Computed values

When Mn$_4$Fe$_2$Ga$_3$ in I4/mmm is calculated with r2SCAN, the largest atomic moment is 3.45 μB, the magnetisation is 0.00 T, the size of the spin polarisation at Fermi level is 0.00 % and the lead of parallel spins over the best other order is -11 meV per magnetic atom. When V$_6$AlGe in Pm$\bar{3}$ is calculated with r2SCAN (remark: the magnetic order is undecided), the largest atomic moment is 0.29 μB, the magnetisation is 0.26 T, the size of the spin polarisation at Fermi level is 25 % and the lead of parallel spins over the best other order is 0.0 meV per magnetic atom. When ScGa in Cmcm is calculated with r2SCAN (remark: the magnetic order is undecided), the largest atomic moment is 0.10 μB, the magnetisation is 0.06 T, the size of the spin polarisation at Fermi level is 24 % and the lead of parallel spins over the best other order is 2 meV per magnetic atom. We ran r2SCAN+rVV10 on GdSbTe$_3$ in Pnma (remark: the magnetic order is undecided) and found that its largest atomic moment is 7.04 μB, its magnetisation is 0.00 T and its lead of parallel spins over the best other order is -1 meV per magnetic atom. When HfMoO4 in I41/amd is calculated with r2SCAN+U, the largest atomic moment is 1.31 μB, the magnetisation is 0.37 T and the lead of parallel spins over the best other order is 2 meV per magnetic atom. When SrFe$_2$As$_2$ in I4/mmm is calculated with r2SCAN, the largest atomic moment is 2.86 μB, the magnetisation is 0.00 T, the size of the spin polarisation at Fermi level is 0.00 % and the lead of parallel spins over the best other order is -226 meV per magnetic atom. In the lab, it shows an ordered moment of 0.94 μB (for Fe). When Mn$_2$Ni in Immm is calculated with r2SCAN, the largest atomic moment is 3.72 μB, the magnetisation is 0.00 T, the size of the spin polarisation at Fermi level is 0.00 % and the lead of parallel spins over the best other order is -138.3 meV per magnetic atom. When Fe$_8$Co$_2$Ga in C2/m is calculated with r2SCAN, the largest atomic moment is 2.84 μB, the magnetisation is 2.24 T, the size of the spin polarisation at Fermi level is 32 % and the lead of parallel spins over the best other order is 78 meV per magnetic atom.